Simulation summary

We ran HSE06 on Nb_Zr in ZrO2 (P4_2/nmc) and found that its distance between Nb and its nearest neighbor O in the +1 charge state is 1.91 Å, its Nb displacement from the ideal lattice site, charge state +1 is 0.00 Å, its distance between Nb and its nearest neighbor O in the 0 charge state is 2.01 Å, its Nb displacement from the ideal lattice site, charge state 0 is 0.00 Å, its distance between Nb and its nearest neighbor O in the -1 charge state is 2.14 Å and its Nb displacement from the ideal lattice site, charge state -1 is 0.00 Å.

When Nb_Ce in cubic CeO2 is calculated with r2SCAN, the distance between Nb and its nearest neighbor O in the +1 charge state is 1.93 Å and the Nb displacement from the ideal lattice site, charge state +1 is 0.04 Å.

We ran r2SCAN on Nb_Te in alpha-TeO2 (P4_12_12) and found that its distance between Nb and its nearest neighbor O in the +1 charge state is 1.79 Å, its Nb displacement from the ideal lattice site, charge state +1 is 0.23 Å, its distance between Nb and its nearest neighbor O in the -1 charge state is 1.81 Å and its Nb displacement from the ideal lattice site, charge state -1 is 0.14 Å.

We ran HSE06 on Nb on Mo's site beside O on S's site in free-standing monolayer 2H-MoS2 (remark: such sites, shapes and spins missed their lab check) and found that its shortest Nb–O interatomic distance at charge +1 is 2.02 Å, its Bader net charge on niobium in charge state +1 is 1.88 e, its shortest O–Nb interatomic distance at charge +1 is 2.02 Å, its Bader net charge on oxygen in charge state +1 is -1.11 e, its N_↑ − N_↓ (q = 0) is 1 μ_B and its shortest Nb–O interatomic distance at charge 0 is 2.01 Å.

When Nb_Ti in rutile TiO2 is calculated with HSE06, the distance between Nb and its nearest neighbor O in the +1 charge state is 1.95 Å, the Nb displacement from the ideal lattice site, charge state +1 is 0.01 Å, the distance between Nb and its nearest neighbor O in the 0 charge state is 1.91 Å and the Nb displacement from the ideal lattice site, charge state 0 is 0.05 Å.

When Nb on La's site in hexagonal La2O3 (P-3m1) is calculated with DD-RSH-CAM, the distance between Nb and its nearest neighbor O in the -2 charge state is 1.89 Å and the Nb displacement from the ideal lattice site, charge state -2 is 0.70 Å.

When Nb_Si in sinoite (Si2ON2) is calculated with r2SCAN, the distance between Nb and its nearest neighbor O in the -2 charge state is 1.82 Å and the Nb displacement from the ideal lattice site, charge state -2 is 0.73 Å.

We ran DD-RSH-CAM on Nb_Hf in HfO2 (Pca2_1) and found that its distance between Nb and its nearest neighbor O in the +1 charge state is 1.88 Å, its Nb displacement from the ideal lattice site, charge state +1 is 0.02 Å, its distance between Nb and its nearest neighbor O in the 0 charge state is 2.03 Å, its Nb displacement from the ideal lattice site, charge state 0 is 0.03 Å, its distance between Nb and its nearest neighbor O in the -1 charge state is 2.12 Å and its Nb displacement from the ideal lattice site, charge state -1 is 0.05 Å.

When Nb_Ga in beta-Ga2O3 (4i site, CN = 6 (O), mean d = 2.00 Å) is calculated with r2SCAN, the distance between Nb and its nearest neighbor O in the +2 charge state is 1.91 Å, the Nb displacement from the ideal lattice site, charge state +2 is 0.11 Å, the distance between Nb and its nearest neighbor O in the +1 charge state is 1.98 Å and the Nb displacement from the ideal lattice site, charge state +1 is 0.05 Å.

When Nb_Ta in B-Ta2O5 (C2/c) is calculated with HSE06 (remark: this charge state isn't settled), the distance between Nb and its nearest neighbor O in the -2 charge state is 1.95 Å and the Nb displacement from the ideal lattice site, charge state -2 is 0.09 Å.